Computed values

Task: estimate the r2SCAN result for Ru (P63/mmc) (in shear on (0001) along [2-1-10], other stresses relaxed).
Answer: d(Ru–Ru) (most elongated Ru–Ru bond, shear strain γ = 0%) 2.641 Å, d(Ru–Ru) (most elongated Ru–Ru bond, shear strain γ = 1.4%) 2.657 Å, d(Ru–Ru) (most elongated Ru–Ru bond, shear strain γ = 3.5%) 2.683 Å and d(Ru–Ru) (most elongated Ru–Ru bond, shear strain γ = 7%) 2.731 Å